Calculated properties

Calculations on La on Hf's site next to Y on Hf's site in monoclinic HfO2 (P21/c) (charge -1, spin 1/2, about C1 symmetry, nucleus: Hf with 7 O at 2.01 to 2.33 Å, 2.06 Å from the atom with the most spin) with DD-PBE0 on HSE06 geometries (remark: this charge is never the stable one; the isotropic part lacks core polarization) yield an isotropic ¹⁷⁷Hf hyperfine coupling a of -24.3 MHz and an axial ¹⁷⁷Hf hyperfine coupling b (A∥ = a + 2b) of -1.06 MHz.